Formula, Space group, Case, Functional, Remark, Result
non-crystalline In-Ga oxide of metal composition In:Ga = 2:1, -, "In atom (bonded to 6 O; 3.78 Å from the defect) at an O vacancy holding one H (charge -1; as H on metal; the missing O was bonded to 1 In and 2 Ga; nearest metals Ga at 1.7 Å, Ga at 1.9 Å, In at 1.9 Å, In at 3.2 Å and In at 3.3 Å)", LAK on r2SCAN geometries, "such values missed their lab check, which had only other elements; a learned potential made the glass; it may ionize in a larger cell; metals trap two of the electrons, and in HSE06 such forms are almost never as stable as charge +1", quadrupole coupling C_Q of ¹¹⁵In -221 MHz
ZrSiO4, I41/amd, "vanadium (V, which isn't a vacancy) on Si's site", DD-RSH-CAM, less sure for a partly filled d or f shell; the carriers may be the host's own; a charge may not be stable; this method missed its lab check, transition level above valence band (-1/-2) 7.25 eV; transition level below conduction band (-1/-2) 0.74 eV; transition level above valence band (-2/-3) 7.59 eV; transition level below conduction band (-2/-3) 0.41 eV
HfZrO₄ (HZO), Pc, "silicon replacing hafnium (SiHf), spin state with total moment 1 μB for defect charge -1 and 0 μB for defect charge -2", HSE06 hybrid DFT, "such barriers missed their lab check, and real ones can be far lower", classical capture barrier from the configuration-coordinate curves (electron capture at charge -1) 0.04 eV; Marcus capture barrier (electron capture at charge -1) 0.06 eV
MgZnO₂ (Pmc21) with 6.25% of the Zn sites occupied by Hf (1.3×10²¹ cm⁻³), -, "ordered alloy supercell, periodic charge-neutral doping, pristine r2SCAN lattice constants, SOC not included", r2SCAN meta-GGA, not checked against measurements, mean energy of the Hf d level in the conduction band (above the valence band edge) 6.18 eV; bottom of the Hf d level in the conduction band (above the valence band edge) 5.69 eV; top of the Hf d level in the conduction band (above the valence band edge) 6.95 eV; filling of the Hf d level in the conduction band 0.0 %; share on Hf of the Hf d level in the conduction band 46 %
bare W(110) slab, -, "C atom (in C8H23N4Zr; bonded to 3 H and N; one of 7 alike) of reacted Zr(NMe2)4 (split into C8H23N4Zr (on W) and H (on W)), adsorbate coverage of 0.88 per nm²", PBEsol ΔSCF on r2SCAN+rVV10 geometries, not checked against measurements; other products may be lower, "core-level C 1s binding-energy shift (relative to C bonded to 3 H and N in gaseous Zr(NMe2)4, a mean over 8 such atoms, after adding the adsorbate-free surface's work function) -0.56 eV"
Mo vacancy near the amorphous SiO₂/monolayer MoS₂ interface, -, "interface 1, 3.1 Å into the single-layer MoS₂, bonded to 6 S", r2SCAN+rVV10, one site in one model; a broken-symmetry spin state; the same calculation in HSE06 missed its lab check, effective correlation energy U (charge +1) 0.60 eV
coherent periodic TiO₂/HfO₂ multilayer in the anatase structure with (001)-oriented layers, -, "alternating 2 and 1 cation layers, stress-free, SG C2/c, undistorted anatase axes (a ≤ b), single-domain, T = 0 K, clamped lattice", DFT (PBEsol), the same calculation in r2SCAN+rVV10 missed its lab check, permittivity between fields of ±1 MV/cm (normal to the layers) 21.3; polarization induced by 1 MV/cm (normal to the layers) 1.80 μC/cm²; energy density stored at 1 MV/cm (normal to the layers) 0.90 J/cm³
(110) surface of NiF₂, -, "reaction Ni* + PMe3(g) → Ni(PMe3)* at a top Ni atom (originally bonded to 5 F), cell area 1.20 nm²", RPBE//r2SCAN+rVV10, not checked against measurements, reaction energy of the ligand's uptake -1.09 eV
amorphous indium zinc oxide (In:Zn = 2:1 in atomic ratio) with interstitial fluorine, -, "site where it relaxes to a fluoride ion in the -1 charge state, d(F–Zn) = 2.16 Å, d(F–In) = 2.25, 2.35 Å, E_F = E_C, μ_F = ½E(F₂)", HSE06 hybrid DFT, a learned potential made the glass; not checked against measurements; one site in one model; includes a lasting rearrangement of the glass, formation energy (charge -1) -2.96 eV
wurtzite gallium(III) nitride, P6₃mc, "fluorine replacing nitrogen adjacent to manganese replacing gallium (FN–MnGa), charge +2, spin 2, about Cs symmetry, nucleus: Ga with 4 N at 1.93 to 1.95 Å, 3.25 Å from the atom with the most spin, mean of 2 alike", HSE06 hybrid DFT, the isotropic part lacks core polarization, principal ⁶⁹Ga hyperfine value (smallest in size) 15.0 MHz; principal ⁶⁹Ga hyperfine value (middle in size) 15.7 MHz; principal ⁶⁹Ga hyperfine value (largest in size) 19.0 MHz
F diffusion along the Σ3 (111)[1-10] symmetric tilt grain boundary in fcc Al, -, -, DFT (PBEsol), the same calculation in r2SCAN missed its lab check, migration barrier of the pair of substitutional F and a vacancy on Al sites (along [1-10]) 0.82 eV; migration barrier of the pair of substitutional F and a vacancy on Al sites (along [11-2]) 0.82 eV; migration barrier of the interstitial F (along [1-10]) 0.41 eV; migration barrier of the interstitial F (along [11-2]) 0.41 eV
amorphous phase of In-Ga-Zn-O with 1:3:2 cation stoichiometry, -, "O atom (bonded to 2 In, 1 Ga and 1 Zn at 1.87 to 2.34 Å), quenched sample no. 6, free of defects", LAK on r2SCAN geometries, "such values missed their lab check; a learned potential made the glass; the sign means little, as η is near 1", quadrupole coupling C_Q of ¹⁷O 2.31 MHz